Simulation summary

amorphous InGaZnO4, O atom (bonded to 2 In and 1 Zn; 3.81 Å from the defect) at interstitial H (charge +1; as a hydroxyl; nearest metals Ga at 2.4 Å, In at 2.5 Å, In at 2.7 Å, In at 2.9 Å and In at 3.0 Å) / LAK on r2SCAN geometries (remark: such values missed their lab check; a learned potential made the glass) / NQCC C_Q for ¹⁷O: 4.57 MHz